Relaxed structures from a DFT study of these cases:
- tetrakis(dimethylamido)hafnium adsorbed on a full inhibitor layer of bis(dimethylamino)dimethylsilane (bound by SiMe2(NMe2)2 + H* → SiC4H12N* + C2H7N; 2.8 per nm²) on wurtzite CoO(0001) with 5.7 bridging OH per nm² (a model of cobalt's native oxide)
- the reaction O-[C4H12NSi]* + Hf(NMe2)4 → O-Hf(NMe2)3* + [C4H12NSi]NMe2 (Hf(NMe2)4 = tetrakis(dimethylamido)hafnium) at a full inhibitor layer of bis(dimethylamino)dimethylsilane (bound by SiMe2(NMe2)2 + H* → SiC4H12N* + C2H7N; 2.8 per nm²) on wurtzite CoO(0001) with 5.7 bridging OH per nm² (a model of cobalt's native oxide)
- the reaction O-H* + Hf(NMe2)4 → O-Hf(NMe2)3* + HNMe2 (Hf(NMe2)4 = tetrakis(dimethylamido)hafnium) at a full inhibitor layer of bis(dimethylamino)dimethylsilane (bound by SiMe2(NMe2)2 + H* → SiC4H12N* + C2H7N; 2.8 per nm²) on wurtzite CoO(0001) with 5.7 bridging OH per nm² (a model of cobalt's native oxide)
- tetrakis(dimethylamido)hafnium adsorbed on a full inhibitor layer of bis(dimethylamino)dimethylsilane (bound by SiMe2(NMe2)2 + H* → SiC4H12N* + C2H7N; 2.8 per nm²), less one molecule per cell, on wurtzite CoO(0001) with 5.7 bridging OH per nm² (a model of cobalt's native oxide)
- the reaction O-H* + Hf(NMe2)4 → O-Hf(NMe2)3* + HNMe2 (Hf(NMe2)4 = tetrakis(dimethylamido)hafnium) at a full inhibitor layer of bis(dimethylamino)dimethylsilane (bound by SiMe2(NMe2)2 + H* → SiC4H12N* + C2H7N; 2.8 per nm²), less one molecule per cell, on wurtzite CoO(0001) with 5.7 bridging OH per nm² (a model of cobalt's native oxide)
- the reaction O-[C4H12NSi]* + Hf(NMe2)4 → O-Hf(NMe2)3* + [C4H12NSi]NMe2 (Hf(NMe2)4 = tetrakis(dimethylamido)hafnium) at a full inhibitor layer of bis(dimethylamino)dimethylsilane (bound by SiMe2(NMe2)2 + H* → SiC4H12N* + C2H7N; 2.8 per nm²), less one molecule per cell, on wurtzite CoO(0001) with 5.7 bridging OH per nm² (a model of cobalt's native oxide)

They can include metastable forms and reference structures, such as a clean host or a free molecule. Learned potentials proposed many of the starting structures, and made any amorphous part.

A slab (C12Co48H49N3O56Si3), relaxed in r2SCAN+rVV10 with the first 40 atoms held:
171
Lattice="12.7368 0 0 -6.3684 11.0304 0 0 0 27.5" pbc="T T F"
H 1.754 0.906 6
H 8.122 0.905 6.001
H 0.161 3.662 6
H 6.529 3.664 6.001
H -1.429 6.42 6.001
H 4.937 6.42 6
H -3.023 9.176 6.001
H 3.343 9.177 6.001
O 1.616 0.841 6.953
O 7.983 0.842 6.953
O 4.662 0.851 7.036
O 11.029 0.853 7.035
O 0.023 3.599 6.952
O 3.07 3.609 7.035
O 6.391 3.6 6.953
O 9.437 3.61 7.036
O -1.568 6.356 6.953
O 1.477 6.366 7.035
O 4.799 6.357 6.953
O 7.845 6.368 7.035
O -3.161 9.113 6.953
O -0.115 9.124 7.035
O 3.206 9.114 6.953
O 6.253 9.125 7.036
Co -0.131 1.685 7.573
Co 6.237 1.686 7.574
Co -1.722 4.443 7.574
Co 4.645 4.444 7.574
Co -3.314 7.199 7.574
Co 3.053 7.201 7.574
Co -4.906 9.958 7.574
Co 1.461 9.959 7.574
Co 3.227 1.888 7.74
Co 9.595 1.89 7.74
Co 1.635 4.645 7.739
Co 8.002 4.647 7.74
Co 0.044 7.403 7.741
Co 6.411 7.405 7.739
Co -1.549 10.16 7.74
Co 4.818 10.162 7.739
O -0.051 1.836 9.515
O 6.347 1.833 9.5
O -1.653 4.607 9.512
O 4.708 4.58 9.525
O -3.252 7.344 9.522
O 3.147 7.339 9.518
O -4.83 10.129 9.513
O 1.541 10.084 9.52
O 3.215 1.873 9.7
O 9.588 1.872 9.698
O 1.629 4.62 9.704
O 7.99 4.631 9.704
O 0.032 7.371 9.704
O 6.393 7.382 9.708
O -1.561 10.118 9.701
O 4.798 10.137 9.699
Co 1.562 0.942 10.136
Co 7.948 0.911 10.114
Co -0.04 3.695 10.096
Co 6.337 3.683 10.095
Co 4.747 6.427 10.136
Co -1.631 6.453 10.129
Co -3.23 9.201 10.107
Co 3.157 9.187 10.133
Co 4.805 0.945 10.36
Co 11.156 0.943 10.408
Co 3.184 3.693 10.441
Co 9.564 3.704 10.413
Co 1.61 6.457 10.41
Co 7.961 6.457 10.429
Co 0.013 9.2 10.419
Co 6.38 9.228 10.398
O 7.949 0.81 12.023
O -0.072 3.645 12.012
O 6.315 3.567 12.008
O -3.278 9.13 12.029
O 1.57 0.917 12.063
O 4.778 6.338 12.068
O -1.641 6.42 12.052
O 3.172 9.092 12.055
O 4.805 0.929 12.318
O 11.15 0.9 12.383
O 3.152 3.673 12.447
O 9.563 3.675 12.386
O 1.603 6.447 12.386
O 7.923 6.402 12.432
O -0.017 9.174 12.416
O 6.392 9.229 12.377
Co 0.043 1.873 12.712
Co -3.16 7.359 12.747
Co 1.659 10.076 12.747
Co 6.449 1.805 12.753
Co -1.554 4.636 12.755
Co 4.848 4.555 12.753
Co 3.264 7.325 12.769
Co -4.716 10.169 12.785
Co -1.755 10.074 12.921
Co 9.428 1.742 13.042
Co 3.088 1.781 13.045
Co 7.811 4.46 12.996
Co 1.411 4.555 13.012
Co 6.247 7.321 12.969
Co 4.661 10.037 13.04
Co -0.14 7.299 13.074
O 7.81 2.52 14.062
O -0.222 5.452 14.079
O 4.675 8.115 14.092
O 3.014 10.846 14.1
O -3.343 11.02 14.067
O 1.205 2.73 14.228
O -1.888 8.191 14.17
O 6.204 5.098 14.257
H 7.699 2.793 14.997
H -0.172 5.213 15.022
H 4.628 8.038 15.048
H -0.097 9.896 15.013
H -3.028 10.847 14.973
H 2.87 10.856 15.049
H 11.314 1.227 15.141
H 10.901 2.948 15.115
H 3.811 3.311 15.162
H 5.201 2.229 15.301
H 8.128 7.436 15.408
H 2.292 4.911 15.463
H 8.655 5.244 15.46
H -4.644 9.195 15.49
C 11.469 2.18 15.656
Si 0.559 2.6 15.713
Si -2.327 8.334 15.728
C 4.709 3.1 15.75
Si 5.882 4.562 15.753
C -4.19 8.302 15.93
C -0.379 10.233 16.015
H 6.152 0.287 16.06
H 1.238 0.292 16.257
N -1.772 9.908 16.295
C 8.55 4.766 16.438
H -1.778 6.004 16.423
H 4.267 6.335 16.388
N 7.363 3.926 16.467
N 0.653 4.154 16.543
C 1.885 4.921 16.479
H 9.445 4.157 16.605
C 1.419 1.272 16.706
H 2.499 1.426 16.719
H 11.026 2.08 16.652
H 1.695 5.968 16.749
H -0.436 7.1 16.709
H 0.314 9.764 16.735
H 4.373 2.819 16.752
C 5.217 5.971 16.791
H 5.928 6.803 16.785
C -1.525 7.008 16.767
H -4.506 8.236 16.975
H 2.661 4.541 17.16
H 8.536 5.557 17.204
H 1.064 1.239 17.74
H 6.421 2.519 17.715
C 7.277 3.194 17.721
C -2.123 10.29 17.655
H 4.408 0.334 17.799
H 5.043 5.683 17.832
H -1.814 7.089 17.819
H 8.18 2.588 17.863
H -0.844 3.675 17.947
C 0.12 4.183 17.899
H -3.176 10.089 17.852
H -0.035 5.216 18.221
H -1.517 9.763 18.411
H 0.796 3.705 18.626
H 7.187 3.858 18.596

A slab (C12Co48H49N3O56Si3), relaxed in r2SCAN+rVV10 with the first 40 atoms held:
171
Lattice="12.7368 0 0 -6.3684 11.0304 0 0 0 27.5" pbc="T T F"
H 1.754 0.906 6
H 8.122 0.905 6.001
H 0.161 3.662 6
H 6.529 3.664 6.001
H -1.429 6.42 6.001
H 4.937 6.42 6
H -3.023 9.176 6.001
H 3.343 9.177 6.001
O 1.616 0.841 6.953
O 7.983 0.842 6.953
O 4.662 0.851 7.036
O 11.029 0.853 7.035
O 0.023 3.599 6.952
O 3.07 3.609 7.035
O 6.391 3.6 6.953
O 9.437 3.61 7.036
O -1.568 6.356 6.953
O 1.477 6.366 7.035
O 4.799 6.357 6.953
O 7.845 6.368 7.035
O -3.161 9.113 6.953
O -0.115 9.124 7.035
O 3.206 9.114 6.953
O 6.253 9.125 7.036
Co -0.131 1.685 7.573
Co 6.237 1.686 7.574
Co -1.722 4.443 7.574
Co 4.645 4.444 7.574
Co -3.314 7.199 7.574
Co 3.053 7.201 7.574
Co -4.906 9.958 7.574
Co 1.461 9.959 7.574
Co 3.227 1.888 7.74
Co 9.595 1.89 7.74
Co 1.635 4.645 7.739
Co 8.002 4.647 7.74
Co 0.044 7.403 7.741
Co 6.411 7.405 7.739
Co -1.549 10.16 7.74
Co 4.818 10.162 7.739
O -0.059 1.823 9.522
O 6.363 1.816 9.501
O -1.652 4.609 9.515
O 4.73 4.558 9.529
O 3.154 7.31 9.513
O -3.23 7.365 9.515
O -4.831 10.128 9.515
O 1.554 10.059 9.508
O 3.229 1.857 9.704
O 9.592 1.888 9.705
O 1.629 4.595 9.705
O 7.971 4.65 9.707
O 0.042 7.356 9.701
O 6.376 7.412 9.704
O -1.545 10.121 9.699
O 4.793 10.154 9.699
Co 1.566 0.942 10.138
Co 7.962 0.883 10.091
Co -0.044 3.682 10.104
Co 6.344 3.651 10.123
Co 4.756 6.41 10.138
Co -1.622 6.455 10.137
Co -3.22 9.222 10.111
Co 3.17 9.165 10.119
Co 4.822 0.939 10.381
Co 11.148 0.943 10.436
Co 3.195 3.679 10.438
Co 9.553 3.727 10.396
Co 1.617 6.435 10.409
Co 7.96 6.5 10.383
Co 0.026 9.189 10.416
Co 6.37 9.255 10.416
O 8.011 0.702 11.987
O 6.393 3.484 12.047
O -0.107 3.621 12.02
O 3.197 9 12.016
O -3.255 9.174 12.033
O 1.583 0.931 12.064
O 4.83 6.292 12.063
O -1.646 6.414 12.058
O 4.877 0.945 12.339
O 11.103 0.909 12.432
O 3.184 3.664 12.445
O 9.495 3.745 12.404
O 1.605 6.402 12.383
O 7.931 6.522 12.386
O 0.004 9.153 12.396
O 6.37 9.292 12.397
Co 0.037 1.851 12.727
Co 4.901 4.508 12.744
Co 6.574 1.72 12.836
Co -1.561 4.64 12.78
Co 7.788 4.614 12.837
Co 3.282 7.253 12.765
Co -3.128 7.414 12.756
Co 1.709 9.987 12.814
Co -4.709 10.188 12.798
Co 9.401 1.81 12.87
Co 6.245 7.383 12.945
Co -1.708 10.084 12.927
Co 3.134 1.773 13.033
Co 1.412 4.518 13.013
Co -0.125 7.282 13.072
Co 4.58 10.013 13.094
O 3.054 0.002 14.061
O -0.222 5.43 14.082
O 4.68 8.022 14.078
O 1.218 2.711 14.214
O 6.316 5.036 14.207
O -1.845 8.197 14.169
O 7.968 1.916 14.254
O 2.975 10.342 14.291
H 9.124 0.139 14.742
H 7.91 2.617 14.937
H -0.145 5.182 15.024
H 4.565 8.103 15.027
H 0.046 9.818 14.986
H -2.964 10.875 14.957
H 10.93 2.791 15.108
H 11.413 1.096 15.229
H 3.981 3.257 15.2
H 5.353 2.144 15.301
H 2.355 4.839 15.433
H 8.787 5.32 15.354
H 8.219 7.486 15.492
H -4.542 9.242 15.589
C 11.533 2.083 15.689
Si 0.605 2.572 15.715
Si 6.074 4.487 15.715
Si -2.223 8.37 15.743
C 4.896 3.03 15.757
H 6.353 0.251 15.968
C -4.076 8.345 16.007
C -0.229 10.208 15.971
H 1.376 0.301 16.284
N 7.605 3.87 16.315
C 8.745 4.771 16.3
N -1.64 9.951 16.253
H 9.676 4.201 16.392
C 1.948 4.869 16.449
H 4.46 6.221 16.421
N 0.688 4.142 16.517
H -1.649 6.055 16.468
C 1.53 1.294 16.712
H 2.605 1.487 16.708
H 11.097 2.018 16.69
H 1.794 5.922 16.713
H -0.294 7.155 16.665
H 0.439 9.738 16.71
H 4.591 2.766 16.773
C 5.43 5.875 16.788
H 6.116 6.727 16.765
C -1.379 7.066 16.773
H 2.711 4.465 17.131
H 8.722 5.506 17.12
H -4.357 8.272 17.061
H 6.793 2.318 17.482
C 7.615 3.034 17.507
H 8.549 2.464 17.553
C -1.972 10.376 17.606
H 4.604 0.416 17.725
H 1.19 1.267 17.752
H 5.301 5.571 17.831
H -1.62 7.175 17.835
H -3.032 10.222 17.811
H -0.824 3.722 17.924
C 0.16 4.19 17.876
H 0.049 5.228 18.198
H 7.536 3.62 18.437
H -1.384 9.843 18.371
H 0.818 3.684 18.6

A slab (C20Co48H73HfN7O56Si3), relaxed in r2SCAN+rVV10 with the first 40 atoms held:
208
Lattice="12.7368 0 0 -6.3684 11.0304 0 0 0 30" pbc="T T F"
H 1.754 0.906 6
H 8.122 0.905 6.001
H 0.161 3.662 6
H 6.529 3.664 6.001
H -1.429 6.42 6.001
H 4.937 6.42 6
H -3.023 9.176 6.001
H 3.343 9.177 6.001
O 1.616 0.841 6.953
O 7.983 0.842 6.953
O 4.662 0.851 7.036
O 11.029 0.853 7.035
O 0.023 3.599 6.952
O 3.07 3.609 7.035
O 6.391 3.6 6.953
O 9.437 3.61 7.036
O -1.568 6.356 6.953
O 1.477 6.366 7.035
O 4.799 6.357 6.953
O 7.845 6.368 7.035
O -3.161 9.113 6.953
O -0.115 9.124 7.035
O 3.206 9.114 6.953
O 6.253 9.125 7.036
Co -0.131 1.685 7.573
Co 6.237 1.686 7.574
Co -1.722 4.443 7.574
Co 4.645 4.444 7.575
Co -3.314 7.199 7.574
Co 3.053 7.201 7.575
Co -4.906 9.958 7.574
Co 1.461 9.959 7.574
Co 3.227 1.888 7.74
Co 9.595 1.89 7.74
Co 1.635 4.645 7.739
Co 8.002 4.647 7.74
Co 0.044 7.403 7.741
Co 6.411 7.405 7.74
Co -1.549 10.16 7.74
Co 4.818 10.162 7.739
O -0.075 1.826 9.532
O 6.376 1.804 9.505
O -1.654 4.593 9.517
O 4.725 4.563 9.525
O -3.247 7.348 9.516
O 3.143 7.346 9.528
O 1.507 10.068 9.513
O -4.783 10.179 9.487
O 3.244 1.869 9.701
O 9.573 1.873 9.721
O 1.627 4.609 9.709
O 7.979 4.643 9.7
O 0.046 7.359 9.707
O 6.358 7.376 9.687
O -1.53 10.121 9.694
O 4.759 10.146 9.697
Co 1.571 0.981 10.136
Co -0.038 3.69 10.127
Co 6.344 3.653 10.09
Co -1.62 6.448 10.113
Co -3.202 9.215 10.077
Co 3.11 9.193 10.148
Co 7.951 0.861 10.155
Co 4.727 6.41 10.16
Co 6.4 9.25 10.269
Co 4.826 0.932 10.376
Co 11.139 0.939 10.434
Co 3.195 3.691 10.444
Co 9.548 3.721 10.405
Co 1.618 6.446 10.443
Co 7.942 6.483 10.392
Co 0.009 9.18 10.46
O 6.424 3.484 12.006
O -0.092 3.656 12.044
O -1.639 6.412 12.034
O -3.218 9.166 11.987
O 8.031 0.674 12.068
O 1.594 1.015 12.066
O 4.766 6.246 12.078
O 3.055 9.206 12.072
O 6.52 9.317 12.203
O 4.861 0.919 12.333
O 3.188 3.661 12.444
O 9.483 3.756 12.415
O 1.65 6.449 12.418
O 7.868 6.497 12.389
O -0.023 9.144 12.449
O 11.112 0.885 12.469
Co 4.93 4.463 12.735
Co -3.162 7.382 12.667
Co -4.641 10.246 12.713
Co 6.545 1.717 12.78
Co 0.052 1.896 12.765
Co -1.571 4.65 12.778
Co 3.307 7.413 12.787
Co 4.728 9.933 12.811
Co 9.411 1.822 12.852
Co 7.762 4.61 12.903
Co 6.164 7.445 12.866
Co 3.156 1.786 13.036
Co -1.727 10.055 12.98
Co 1.45 4.55 13.068
Co -0.128 7.271 13.076
Co 1.615 10.01 13.056
O 4.716 8.273 13.866
O -0.231 5.451 14.088
O -3.301 11.005 14.055
O 7.924 1.996 14.227
O -1.964 8.171 14.164
O 1.203 2.826 14.296
O 6.309 4.773 14.321
H 11.097 1.73 14.718
H -4.931 8.866 14.663
H 7.825 2.751 14.817
H 3.036 5 14.892
H 4.067 6.458 14.925
H 7.728 7.116 14.948
H 8.161 0.332 14.986
H -0.164 5.312 15.042
O 2.034 10.411 15.021
H -3.24 10.743 14.995
H 3.967 2.473 15.16
H -1.807 3.392 15.286
C -4.62 8.059 15.34
H 5.663 2.025 15.433
C 3.82 5.53 15.45
H 4.233 8.664 15.376
H -0.77 10.138 15.384
H 4.721 10.898 15.424
C -1.368 2.415 15.525
H 1.912 7.744 15.496
Si 5.374 4.503 15.623
Si -2.768 8.086 15.577
Si 0.485 2.585 15.74
H 0.157 7.781 15.694
C 4.864 2.7 15.753
H 6.14 9.902 15.763
H -2.577 5.663 15.934
H 1.266 0.215 15.967
H 8.029 5.34 16.198
C 1.099 7.52 16.201
C 5.173 10.224 16.151
H 7.611 8.24 16.289
N 4.287 9.077 16.344
H 10.894 2.053 16.438
H 3.387 5.807 16.409
H 1.112 6.433 16.355
C -1.19 10.213 16.392
H 8.865 2.096 16.486
C -2.273 6.543 16.509
N -2.493 9.572 16.463
H 5.095 0.242 16.646
C 1.314 1.127 16.559
H 5.672 7.504 16.624
H 2.374 1.364 16.68
H -1.199 6.47 16.662
H 4.625 2.442 16.79
H 2.7 3.774 16.922
N 0.603 3.906 16.904
N 6.199 4.919 17.081
H -0.466 9.769 17.084
Hf 2.351 9.913 17.145
H 5.325 10.748 17.099
H 7.332 2.665 17.164
C 7.563 5.348 17.181
C 4.941 8.073 17.201
C 8.222 2.048 17.364
H -1.446 4.075 17.43
N 1.286 8.238 17.45
H -2.751 6.479 17.489
H 0.908 0.919 17.554
C 1.879 3.983 17.603
H 7.643 6.37 17.586
H 4.203 7.383 17.602
N 7.875 0.69 17.679
H 8.152 4.697 17.843
H -4.054 9.265 17.849
C -3.045 9.68 17.806
C -0.469 3.986 17.897
H 2.033 4.985 18.024
H 5.428 8.573 18.038
H -3.108 10.731 18.104
H 8.759 2.538 18.199
H 4.505 4.495 18.25
H -0.621 7.912 18.326
H 1.936 3.264 18.436
C 5.549 4.794 18.365
H -0.326 4.871 18.523
C 0.452 7.792 18.536
H -0.482 3.112 18.571
H -2.43 9.162 18.558
H 6.075 1.194 18.668
C 7.023 0.66 18.849
H 0.62 6.728 18.754
H 5.56 5.747 18.916
H 6.044 4.042 18.999
N 3.248 9.854 19.037
H 10.044 0.884 19.059
H 0.399 10.666 19.135
H 0.684 8.357 19.44
H 3.022 7.805 19.463
H 7.505 1.132 19.72
C 3.852 11.016 19.654
H 4.944 10.899 19.771
C 3.446 8.709 19.901
H 4.512 8.512 20.11
H 9.822 0.169 20.666
H 2.966 8.868 20.881

A slab (C18Co48H66HfN6O56Si3), relaxed in r2SCAN+rVV10 with the first 40 atoms held:
198
Lattice="12.7368 0 0 -6.3684 11.0304 0 0 0 30" pbc="T T F"
H 1.754 0.906 6
H 8.122 0.905 6.001
H 0.161 3.662 6
H 6.529 3.664 6.001
H -1.429 6.42 6.001
H 4.937 6.42 6
H -3.023 9.176 6.001
H 3.343 9.177 6.001
O 1.616 0.841 6.953
O 7.983 0.842 6.953
O 4.662 0.851 7.036
O 11.029 0.853 7.035
O 0.023 3.599 6.952
O 3.07 3.609 7.035
O 6.391 3.6 6.953
O 9.437 3.61 7.036
O -1.568 6.356 6.953
O 1.477 6.366 7.035
O 4.799 6.357 6.953
O 7.845 6.368 7.035
O -3.161 9.113 6.953
O -0.115 9.124 7.035
O 3.206 9.114 6.953
O 6.253 9.125 7.036
Co -0.131 1.685 7.573
Co 6.237 1.686 7.574
Co -1.722 4.443 7.574
Co 4.645 4.444 7.575
Co -3.314 7.199 7.574
Co 3.053 7.201 7.575
Co -4.906 9.958 7.574
Co 1.461 9.959 7.574
Co 3.227 1.888 7.74
Co 9.595 1.89 7.74
Co 1.635 4.645 7.739
Co 8.002 4.647 7.74
Co 0.044 7.403 7.741
Co 6.411 7.405 7.74
Co -1.549 10.16 7.74
Co 4.818 10.162 7.739
O -0.071 1.815 9.528
O 6.327 1.847 9.5
O -1.624 4.597 9.504
O 4.693 4.638 9.535
O -3.221 7.331 9.511
O 3.135 7.36 9.53
O -4.841 10.104 9.518
O 1.517 10.099 9.509
O 3.195 1.887 9.696
O 9.601 1.854 9.699
O 1.614 4.646 9.704
O 7.989 4.613 9.687
O 0.061 7.371 9.701
O 6.379 7.352 9.716
O -1.572 10.135 9.69
O 4.822 10.121 9.709
Co 1.557 0.927 10.122
Co 7.932 0.918 10.086
Co -0.023 3.677 10.114
Co 6.314 3.705 10.072
Co -1.592 6.445 10.116
Co -3.223 9.191 10.09
Co 3.138 9.212 10.118
Co 4.71 6.471 10.227
Co 11.148 0.914 10.436
Co 4.781 0.955 10.361
Co 3.168 3.716 10.426
Co 9.58 3.706 10.366
Co 7.982 6.444 10.385
Co -0.005 9.2 10.408
Co 6.387 9.188 10.419
Co 1.624 6.471 10.478
O 1.569 0.857 12.043
O 7.962 0.867 12.003
O -0.015 3.607 12.03
O 6.294 3.62 11.988
O -1.564 6.363 12.032
O -3.253 9.079 12.002
O 3.106 9.27 12.028
O 4.692 6.508 12.194
O 4.784 0.928 12.311
O 9.578 3.708 12.334
O 3.16 3.681 12.417
O 7.998 6.368 12.367
O 6.413 9.115 12.427
O -0.054 9.157 12.379
O 11.116 0.862 12.46
O 1.662 6.487 12.452
Co 0.067 1.833 12.719
Co 6.425 1.83 12.663
Co 4.812 4.641 12.654
Co -3.087 7.311 12.709
Co -1.509 4.593 12.756
Co -4.693 10.116 12.763
Co 1.555 10.132 12.792
Co 9.432 1.819 12.884
Co -1.757 10.046 12.92
Co 7.819 4.484 12.987
Co 6.328 7.215 13.003
Co 3.233 7.576 12.961
Co 4.702 9.963 12.977
Co 3.056 1.765 13.076
Co 1.46 4.547 13.058
Co -0.121 7.269 13.097
O 7.82 2.601 14.005
O -3.297 10.932 14.026
O -0.184 5.356 14.098
O 1.319 2.607 14.232
O 6.21 5.238 14.165
O -1.854 8.107 14.16
O 4.153 8.732 14.413
O 2.308 10.717 14.537
H 5.447 2.19 14.738
H 1.665 7.663 14.797
H -4.74 8.998 14.811
H 8.149 0.402 14.911
H 11.428 1.031 14.866
H 3.79 2.847 14.887
H 7.677 2.697 14.953
H -0.128 5.17 15.045
H -3.163 10.736 14.971
H 10.982 2.722 15.142
H 7.944 7.245 15.1
H 3.046 5.179 15.244
H -0.435 10.078 15.152
C 4.801 2.862 15.314
H 4.034 6.653 15.289
C 11.577 1.887 15.533
Si 5.436 4.634 15.484
C -4.408 8.197 15.481
Si -2.54 8.165 15.641
Si 0.654 2.283 15.696
C 3.905 5.661 15.729
H 8.233 5.236 15.824
C 1.284 7.492 15.816
H 0.249 7.855 15.838
H 9.014 1.885 15.979
H 1.261 6.403 15.962
H -2.277 5.763 16.129
Hf 3.371 9.602 16.114
H -5.175 10.914 16.053
C -0.749 10.238 16.189
H 4.721 2.417 16.312
H 5.597 0.287 16.375
H 7.828 8.373 16.435
N -2.071 9.666 16.416
C 1.473 0.829 16.523
H 2.561 0.905 16.524
H 11.165 1.604 16.505
C -2.071 6.685 16.679
H 5.457 7.474 16.741
N 0.755 3.636 16.816
N 6.523 4.577 16.82
C 7.857 5.115 16.842
H 3.633 5.819 16.773
N 2.137 8.13 16.782
H 0.03 9.811 16.837
H 2.849 3.465 16.942
H -1.014 6.679 16.945
C 8.633 1.576 16.952
H 7.536 1.747 16.98
N 9.001 0.221 17.249
H -1.31 3.907 17.187
H 7.907 6.093 17.341
H 8.542 4.44 17.373
N 4.92 9.372 17.491
H 1.143 0.781 17.564
C 1.994 3.663 17.585
H -2.644 6.649 17.608
H 9.058 2.284 17.688
C -0.367 3.845 17.726
C 5.499 8.055 17.663
C -2.457 9.811 17.813
H 2.143 4.643 18.045
H 6.557 8.118 17.965
H -3.472 9.439 17.975
H 4.995 3.894 18.096
C 6.018 4.275 18.144
C 1.833 7.687 18.121
H -2.446 10.867 18.105
H 1.742 6.592 18.155
H -0.232 4.787 18.267
H 1.994 2.915 18.395
H 11.311 0.204 18.451
H -0.454 3.043 18.48
H 4.992 7.472 18.453
H 0.881 8.095 18.502
H -1.777 9.273 18.492
H 6.636 3.514 18.638
C 5.321 10.221 18.587
C 2.252 10.985 18.622
H 6.418 10.266 18.676
H 7.525 0.002 18.762
H 6.005 5.167 18.787
H 2.622 7.974 18.817
H 2.585 10.002 18.949
H 9.058 0.692 19.317
H 4.948 9.852 19.559

A slab (C14Co48H55HfN5O56Si2), relaxed in r2SCAN+rVV10 with the first 40 atoms held:
181
Lattice="12.7368 0 0 -6.3684 11.0304 0 0 0 30" pbc="T T F"
H 1.754 0.906 6
H 8.122 0.905 6.001
H 0.161 3.662 6
H 6.529 3.664 6.001
H -1.429 6.42 6.001
H 4.937 6.42 6
H -3.023 9.176 6.001
H 3.343 9.177 6.001
O 1.616 0.841 6.953
O 7.983 0.842 6.953
O 4.662 0.851 7.036
O 11.029 0.853 7.035
O 0.023 3.599 6.952
O 3.07 3.609 7.035
O 6.391 3.6 6.953
O 9.437 3.61 7.036
O -1.568 6.356 6.953
O 1.477 6.366 7.035
O 4.799 6.357 6.953
O 7.845 6.368 7.035
O -3.161 9.113 6.953
O -0.115 9.124 7.035
O 3.206 9.114 6.953
O 6.253 9.125 7.036
Co -0.131 1.685 7.573
Co 6.237 1.686 7.574
Co -1.722 4.443 7.574
Co 4.645 4.444 7.575
Co -3.314 7.199 7.574
Co 3.053 7.201 7.575
Co -4.906 9.958 7.574
Co 1.461 9.959 7.574
Co 3.227 1.888 7.74
Co 9.595 1.89 7.74
Co 1.635 4.645 7.739
Co 8.002 4.647 7.74
Co 0.044 7.403 7.741
Co 6.411 7.405 7.74
Co -1.549 10.16 7.74
Co 4.818 10.162 7.739
O -0.071 1.843 9.508
O 6.344 1.832 9.509
O -1.632 4.594 9.524
O 4.695 4.554 9.534
O 3.156 7.338 9.505
O -3.245 7.36 9.524
O -4.841 10.148 9.529
O 1.538 10.136 9.516
O 3.183 1.842 9.727
O 9.55 1.889 9.678
O 1.619 4.609 9.71
O 7.998 4.624 9.704
O 0 7.385 9.694
O 6.399 7.353 9.704
O -1.583 10.123 9.693
O 4.803 10.066 9.671
Co 6.346 3.684 10.107
Co -1.644 6.439 10.146
Co 4.749 6.413 10.13
Co -3.245 9.209 10.133
Co 3.131 9.192 10.109
Co 1.502 0.949 10.197
Co 7.943 0.94 10.202
Co -0.044 3.672 10.156
Co 11.108 0.9 10.289
Co 1.597 6.474 10.342
Co 4.81 0.936 10.357
Co 3.171 3.675 10.434
Co 9.574 3.7 10.441
Co 7.978 6.448 10.43
Co 0.013 9.228 10.383
Co 6.386 9.193 10.4
O 6.321 3.618 12.022
O 3.085 9.098 12.02
O 8.005 0.925 12.116
O 0.041 3.575 12.086
O 4.733 6.337 12.054
O -1.66 6.396 12.073
O -3.278 9.216 12.06
O 11.036 0.73 12.195
O 1.416 1.018 12.159
O 4.862 0.927 12.335
O 1.558 6.527 12.311
O 9.606 3.685 12.393
O 7.986 6.431 12.423
O 0.003 9.245 12.358
O 6.395 9.158 12.378
O 3.113 3.648 12.506
Co 3.229 7.348 12.741
Co 3.121 1.713 12.834
Co -0.233 1.798 12.813
Co 6.487 1.883 12.808
Co -1.489 4.6 12.781
Co 4.831 4.563 12.758
Co -3.132 7.439 12.776
Co -4.778 10.201 12.76
Co 1.653 10.161 12.765
Co 1.452 4.66 12.852
Co 7.877 4.497 13.01
Co 6.257 7.252 13
Co -0.17 7.369 12.987
Co 4.624 9.965 12.972
Co -1.702 10.073 13.006
Co 9.557 1.743 13.239
O 2.994 0.025 14.04
O 7.815 2.678 14.119
O -0.079 5.452 14.066
O 4.612 8.093 14.065
O -1.802 8.259 14.146
O 3.029 10.809 14.143
O 6.178 5.271 14.165
O 11.388 2.208 14.414
H -3.229 5.644 14.891
H 2.865 0.042 14.991
H 7.574 2.949 15.023
H 1.02 3.224 15.04
H -0.242 5.29 15.003
H 4.48 8.126 15.016
H 2.886 10.698 15.087
H 5.113 2.57 15.228
H -5.889 10.843 15.307
H 3.502 4.474 15.423
H 2.018 8.55 15.438
H -2.226 4.306 15.487
H 3.544 6.225 15.484
H 1.132 7.021 15.491
H 5.238 10.162 15.513
C -2.832 5.168 15.798
Si 5.822 5.244 15.754
Si 11.602 1.624 15.91
C 3.962 5.324 15.937
C 5.933 10.907 15.91
C 1.202 3.091 16.112
C 1.419 7.889 16.094
Hf -1.644 8.053 16.081
H 9.144 1.619 16.234
H 2.056 2.397 16.225
H 6.401 7.605 16.159
C 5.502 2.572 16.252
H 4.316 0 16.385
H 6.075 1.646 16.383
H 9.044 4.768 16.354
N 6.357 3.732 16.481
H 1.521 4.059 16.518
N -2.083 6.131 16.584
H 7.746 6.579 16.62
C 6.656 6.658 16.645
N 0.263 8.568 16.638
N 0.002 2.63 16.769
H 2.622 0.123 16.938
C 10.008 1.656 16.905
H 4.644 2.539 16.942
H 2.086 7.528 16.892
H 1.246 10.427 16.891
H 6.195 10.605 16.931
H 3.643 5.286 16.983
N -2.822 9.264 17.235
C -2.76 10.704 17.155
H 9.928 2.584 17.476
C 0.671 9.68 17.466
H 9.926 0.821 17.607
H -1.052 4.663 17.704
H 6.35 6.734 17.692
C 6.858 3.719 17.848
C -1.653 5.569 17.855
H -0.193 10.187 17.9
H 7.409 2.791 18.036
H 7.54 4.552 18.019
H 3.943 0.124 18.104
H -4.755 9.169 18.099
C 0.233 2.373 18.175
H 0.995 1.593 18.346
C -3.721 8.843 18.291
H 1.318 9.352 18.296
H -1.053 6.295 18.413
H -3.729 7.756 18.38
H -2.516 5.296 18.483
H 6.049 3.781 18.595
H -0.689 2.054 18.667
H 0.583 3.281 18.683
H -3.42 9.265 19.262
